First-principles data

When an In atom (with a share of the trapped electrons; neighbours O at 2.14, 2.15 and 2.20 Å; nearest metal Zn at 2.58 Å; 1.81 Å from the defect) at an O vacancy (charge 0; the missing O was bonded to 2 In and 2 Zn; nearest metals In at 1.8 Å, Zn at 1.8 Å, Zn at 2.5 Å, In at 2.7 Å and Zn at 3.1 Å) in amorphous indium-zinc oxide (1:2 In:Zn) is calculated with r2SCAN meta-GGA (remark: such values missed their lab check, which had only other elements; a learned potential made the glass), the ¹¹⁵In quadrupole coupling C_Q (eQV_zz/h) is 410 MHz and the EFG asymmetry parameter η is 0.45.

We ran LAK on r2SCAN geometries on an In atom (with a share of the trapped electrons; neighbours O at 2.08, 2.22, 2.26, 2.45 and 2.46 Å; nearest metal Zn at 2.58 Å; 4.91 Å from the defect) at interstitial H (charge -1; as a hydroxyl; nearest metals Zn at 2.4 Å, Ga at 2.4 Å, Zn at 2.4 Å, Zn at 2.7 Å and Ga at 3.1 Å) in amorphous phase of In-Ga-Zn-O with 2:1:3 cation stoichiometry (remark: such values missed their lab check, which had only other elements; a learned potential made the glass; it may ionize in a larger cell; metals trap two of the electrons, and in HSE06 such forms are almost never as stable as charge +1) and found that its ¹¹⁵In quadrupole coupling C_Q (eQV_zz/h) is -428 MHz and its EFG asymmetry parameter η is 0.78.

We ran LAK on r2SCAN geometries on an In atom (bonded to 6 O; 3.64 Å from the defect) at interstitial H (charge -1; as H on metal; nearest metals Ga at 1.7 Å, In at 2.1 Å, In at 2.1 Å, In at 2.9 Å and Ga at 3.2 Å) in amorphous phase of In-Ga-Zn-O with 3:2:1 cation stoichiometry (remark: such values missed their lab check, which had only other elements; a learned potential made the glass; usually not the lowest form at this charge) and found that its ¹¹⁵In quadrupole coupling C_Q (eQV_zz/h) is -214 MHz.

We ran HSE06 on r2SCAN geometries on an In atom (bonded to 6 O; 3.68 Å from the defect) at an O vacancy holding one H (charge -1; as H on metal; the missing O was bonded to 3 Ga; nearest metals Ga at 1.6 Å, In at 2.2 Å, Ga at 2.3 Å, Ga at 2.9 Å and Ga at 3.4 Å) in amorphous indium-gallium oxide (1:2 In:Ga) (remark: such values missed their lab check, which had only other elements; a learned potential made the glass; metals trap two of the electrons, and in HSE06 such forms are almost never as stable as charge +1; the sign means little, as η is near 1) and found that its ¹¹⁵In quadrupole coupling C_Q (eQV_zz/h) is 79 MHz.

When an In atom (bonded to 5 O; 2.63 Å from the defect) at interstitial H (charge +1; as a hydroxyl; nearest metals In at 2.6 Å, Zn at 2.7 Å, In at 2.8 Å, Zn at 2.9 Å and In at 3.0 Å) in amorphous phase of In-Ga-Zn-O with 1:2:1 cation stoichiometry is calculated with r2SCAN meta-GGA (remark: such values missed their lab check, which had only other elements; a learned potential made the glass; the sign means little, as η is near 1), the ¹¹⁵In quadrupole coupling C_Q (eQV_zz/h) is 219 MHz and the EFG asymmetry parameter η is 0.97.

When an In atom (bonded to 6 O; 3.89 Å from the defect) at an O vacancy holding one H (charge +1; as H on metal; the missing O was bonded to 3 In; nearest metals In at 1.9 Å, In at 2.0 Å, In at 2.1 Å, In at 3.6 Å and In at 3.7 Å) in amorphous indium-zinc oxide (5:1 In:Zn) is calculated with r2SCAN meta-GGA (remark: such values missed their lab check, which had only other elements; a learned potential made the glass), the ¹¹⁵In quadrupole coupling C_Q (eQV_zz/h) is 171 MHz and the EFG asymmetry parameter η is 0.84.

When an In atom (bonded to 5 O; 2.56 Å from the defect) at interstitial H (charge +1; as a hydroxyl; nearest metals In at 2.6 Å, Ga at 2.6 Å, Ga at 2.7 Å, In at 2.9 Å and In at 2.9 Å) in amorphous indium-gallium oxide (3:1 In:Ga) is calculated with r2SCAN meta-GGA (remark: such values missed their lab check, which had only other elements; a learned potential made the glass), the ¹¹⁵In quadrupole coupling C_Q (eQV_zz/h) is 179 MHz and the EFG asymmetry parameter η is 0.37.

We ran LAK on r2SCAN geometries on an In atom (bonded to 5 O; 3.50 Å from the defect) at an O vacancy with one H 3.6 Å away (charge -1; as H on metal; the missing O was bonded to 2 In, 1 Ga and 1 Zn; the metals nearest to the vacant site are Zn at 1.8 Å, In at 1.8 Å, Zn at 2.5 Å, In at 2.7 Å and In at 3.5 Å) in amorphous phase of In-Ga-Zn-O with 4:1:1 cation stoichiometry (remark: such values missed their lab check, which had only other elements; a learned potential made the glass; it may ionize in a larger cell; metals trap two of the electrons, and in HSE06 such forms are almost never as stable as charge +1) and found that its ¹¹⁵In quadrupole coupling C_Q (eQV_zz/h) is -238 MHz.

We ran HSE06 on r2SCAN geometries on an In atom (bonded to 6 O at 2.12 to 2.53 Å) in amorphous phase of In-Ga-Zn-O with 3:1:1 cation stoichiometry (sample 7, generated by quenching, no defect introduced) (remark: such values missed their lab check, which had only other elements; a learned potential made the glass) and found that its ¹¹⁵In quadrupole coupling C_Q (eQV_zz/h) is 227 MHz.

When an In atom (bonded to 5 O; 3.82 Å from the defect) at an O vacancy holding two H (charge 0; as two H on metals; the missing O was bonded to 1 In and 3 Zn; nearest metals Zn at 1.8 Å, In at 1.9 Å, Zn at 2.0 Å, Zn at 3.2 Å and Zn at 3.2 Å) in low-density amorphous structure of InGaZnO₄ at 4.75 grams per cubic centimetre is calculated with r2SCAN meta-GGA (remark: such values missed their lab check, which had only other elements; a learned potential made the glass; includes a lasting rearrangement of the glass; the sign means little, as η is near 1), the ¹¹⁵In quadrupole coupling C_Q (eQV_zz/h) is 68 MHz and the EFG asymmetry parameter η is 0.94.

When an In atom (neighbours O at 2.06, 2.08, 2.10, 2.18 and 2.18 Å; nearest metal Ga at 3.01 Å; 3.03 Å from the defect) at interstitial H (charge +1; as a hydroxyl; nearest metals In at 2.5 Å, In at 2.6 Å, In at 2.8 Å, Ga at 2.9 Å and In at 3.0 Å) in amorphous indium-gallium oxide (2:1 In:Ga) is calculated with HSE06 on r2SCAN geometries (remark: such values missed their lab check, which had only other elements; a learned potential made the glass; includes a lasting rearrangement of the glass), the ¹¹⁵In quadrupole coupling C_Q (eQV_zz/h) is 353 MHz and the EFG asymmetry parameter η is 0.32.

When an In atom (neighbours O at 2.14, 2.16, 2.16, 2.18 and 2.20 Å; H at 1.92 Å; nearest metal Zn at 2.86 Å; 1.92 Å from the defect) at an O vacancy holding one H (charge +1; as H on metal; the missing O was bonded to 3 In and 1 Zn; nearest metals In at 2.0 Å, Zn at 2.0 Å, In at 2.3 Å, In at 2.4 Å and Ga at 3.2 Å) in amorphous In-Ga-Zn oxide (In:Ga:Zn = 2:1:1) is calculated with HSE06 on r2SCAN geometries (remark: such values missed their lab check, which had only other elements; a learned potential made the glass; the sign means little, as η is near 1), the ¹¹⁵In quadrupole coupling C_Q (eQV_zz/h) is 117 MHz and the EFG asymmetry parameter η is 0.97.

When an In atom (neighbours O at 2.00, 2.03, 2.06 and 2.09 Å; nearest metal Ga at 3.23 Å; 2.26 Å from the defect) at an O vacancy (charge +2; the missing O was bonded to 3 In and 1 Ga; nearest metals In at 2.3 Å, Ga at 2.4 Å, In at 2.6 Å, In at 2.8 Å and In at 3.8 Å) in amorphous indium-gallium oxide (1:1 In:Ga) is calculated with LAK on r2SCAN geometries (remark: such values missed their lab check, which had only other elements; a learned potential made the glass), the ¹¹⁵In quadrupole coupling C_Q (eQV_zz/h) is -236 MHz and the EFG asymmetry parameter η is 0.87.

We ran HSE06 on r2SCAN geometries on an In atom (bonded to 6 O; 3.80 Å from the defect) (the higher in coupling of 2 such) at an O vacancy holding one H (charge +1; as H on metal; the missing O was bonded to 3 In; nearest metals In at 2.0 Å, In at 2.3 Å, In at 3.4 Å, In at 3.6 Å and In at 3.8 Å) in amorphous indium-zinc oxide (2:1 In:Zn) (remark: such values missed their lab check, which had only other elements; a learned potential made the glass) and found that its ¹¹⁵In quadrupole coupling C_Q (eQV_zz/h) is -125 MHz.

When an In atom (bonded to 6 O; 3.53 Å from the defect) at interstitial H (charge +1; as a hydroxyl; nearest metals Ga at 2.5 Å, Zn at 2.6 Å, Zn at 2.8 Å, In at 2.9 Å and In at 2.9 Å) in amorphous phase of In-Ga-Zn-O with 2:3:1 cation stoichiometry is calculated with LAK on r2SCAN geometries (remark: such values missed their lab check, which had only other elements; a learned potential made the glass), the ¹¹⁵In quadrupole coupling C_Q (eQV_zz/h) is -272 MHz.

We ran HSE06 on r2SCAN geometries on an In atom (bonded to 6 O at 2.09 to 2.30 Å) in amorphous indium-zinc oxide (1:1 In:Zn) (sample 6, generated by quenching, no defect introduced) (remark: such values missed their lab check, which had only other elements; a learned potential made the glass) and found that its ¹¹⁵In quadrupole coupling C_Q (eQV_zz/h) is -160 MHz.